DFT results

Q: What does DFT-r2SCAN give for the 11 O atoms (those within 4 Å of the defect) at interstitial H (charge -1; as H on metal; nearest metals Zn at 1.6 Å, Zn at 2.0 Å, Zn at 2.6 Å, Ga at 3.1 Å and Ga at 3.2 Å) in InGaZnO4 in a low-density amorphous state at 5.53 g/cm³ (remark: not checked against measurements; a learned potential made the glass; usually not the lowest form at this charge; without the cell's charged background, about 0.2 eV higher per unit of positive charge)?
A: The initial-state ⟨EB(defect) − EB(no defect)⟩ for the O 1s level of the same atoms is -0.21 eV.